First-principles data

Formula; Symmetry; System; experimental value; Method; Remark; Result
ordered FeSi0.75Ge0.25; Im-3m; -; -; DFT (PBEsol); doubtful; density of states within about 0.4 eV of the Fermi energy 0.496 states/eV per atom
Mg2TiO4; P4122; Mo substituting for Ti, 1 in 4; -; PBEsol+DMFT; -; "largest persistent d-electron local moment in the paramagnet 1.769 μ_B; instantaneous d-shell moment (maximum over sites) 2.136 μ_B"
Ta4Ru3Al; P4/mmm; -; -; r²SCAN+D3(BJ)-ATM; -; density of states within about 0.2 eV of the Fermi energy 0.822 states/eV per atom
RhTa; P2/m; (0 0 1)-oriented surface, slab thickness = 11.3 Å; -; DFT (PBEsol); -; density of states within about 0.2 eV of the Fermi energy 0.864 states/eV per atom
AsPRh; P21/c; (0 1 0)-oriented surface, slab thickness = 11.8 Å; -; HSEsol; -; ionization energy 5.3 eV
hcp tin; -; (10-10)-oriented surface, slab thickness = 11.7 Å; Sn (I41/amd): work function = 4.4 eV (clean surface in vacuum); DFT (PBEsol); -; work function 4.2 eV
ordered Ga0.75Al0.25P; P-1; neutral Ga vacancy defect (site 3 of 3), 32-atom supercell; -; DFT (r2SCAN); -; "average displacement of first-nearest-neighbor atoms away from the defect site 0.014 angstrom; displacement d_max of the most displaced host atom 0.434 angstrom"
MnNb2Ta2; I4/mmm; -; -; PET-OMat-S (machine-learned potential); -; "elastic stiffness c44 37.51 GPa; VRH Poisson's ratio 0.386; speed of sound (longitudinal, polycrystalline) 4.688 km s⁻¹; transverse elastic wave velocity in the polycrystal 2.022 km s⁻¹; Debye temperature from elastic constants 266.1 K"